## tetragonal YInSnMoS<sub>8</sub> (space group I-4m2, No. 119)
PET-MAD-S 1.6 (machine-learned potential) results
volume: 25 Å³ per atom